Simulation summary

| Compound | Case | Theory | Remark | QCC C_Q for In-115 [MHz] | EFG asymmetry parameter η |
|---|---|---|---|---|---|
| underdense amorphous InGaZnO4 of density 5.53 g/cm³ | In atom (neighbours O at 2.03, 2.10, 2.13 and 2.18 Å; H at 1.94 Å; nearest metal In at 3.21 Å; 1.94 Å from the defect) at an O vacancy holding one H (charge -1; as H on metal; the missing O was bonded to 3 In and 1 Zn; nearest metals In at 1.7 Å, Zn at 2.0 Å, In at 2.5 Å, In at 2.7 Å and In at 2.8 Å) | DFT-r2SCAN | such values missed their lab check, which had only other elements; a learned potential made the glass; it may ionize in a larger cell; metals trap two of the electrons, and in HSE06 such forms are almost never as stable as charge +1 | 214 | 0.67 |